First-principles data

| Crystal | Symmetry | Case | lab value | Theory | Remark | Electron effective mass [m_e] |
|---|---|---|---|---|---|---|
| rhombohedral ordered Sc₀.₅Ga₀.₅N | R3m | constrained to the ScInN₂ lattice | - | rSCAN | - | 0.19 |
| zinc-blende ZnS | - | uniaxial strain ε = -3% along [001] | unstrained ZnS (cubic, F-43m): electron mass = 0.34 m_e | DFT-LDA | - | 0.17 |
| rock-salt NaCl | - | - | - | r²SCAN | - | 0.41 |
| tetragonal Li₂CAs₂ | I4/mmm | - | - | WC | doubtful | 0.23 |
| tetragonal TiPbO₃ | P4mm | at 8 GPa | - | GGA-PBE | doubtful | 0.73 |
| rhombohedral AlInO₃ | R3m | under biaxial strain of -1.2% in the (0001) plane | - | GGA-PBE | - | 0.26 |
| cubic diamond (C) | - | - | electron mass = 0.386 m_e (diamond, single crystal, conductivity, time-resolved cyclotron resonance) | r²SCAN | - | 0.38 |
| Ga3AlP4 | P-43m | on the lattice of Ga3AlAs4 | - | GGA-PBEsol | - | 0.09 |